Calculated properties

We ran hybrid DFT (HSE06) on Li2TaNbO6 [R3] and found that its calculated widest gap near the Fermi level is 4.925 eV and its calculated gap between filled and empty levels is 4.925 eV. We ran DFT (PBEsol) on ZrMoIr2Si2 [Pmc21, orthorhombic] and found that its lowest optical phonon at the zone centre (negative if imaginary) is 88.62 cm⁻¹.